First-principles data

gaseous ScCp2(SH)⁻, doublet, anion of: bis(cyclopentadienyl)(sulfanyl)scandium / ωB97X-D3(BJ) / Hirshfeld charge on Sc: 0.21 e / Hirshfeld (stockholder) charge per cyclopentadienyl fragment: -0.41 e / Hirshfeld (stockholder) charge of the sulphanyl (SH) ligand: -0.41 e / Sc Hirshfeld spin population: 0.73 / Hirshfeld spin population on each cyclopentadienyl ligand: 0.13 / Hirshfeld spin population on the sulfanyl ligand: 0.01